DFT results

When the gas-phase electron-impact dissociative ionization GaH + e⁻ → Ga⁺ + H + 2e⁻ is calculated with CCSD(T)//ωB97X-D3(BJ) (remark: not checked against measurements), the thermochemical threshold E_th(0 K) is 8.78 eV. We ran PBE0-D3(BJ)//ωB97X-D3(BJ) on the gas-phase dissociative ionization e⁻ + BOI → BO + I⁺ + 2 e⁻ (remark: not checked against measurements) and found that its thermochemical threshold E_th(0 K) is 14.02 eV.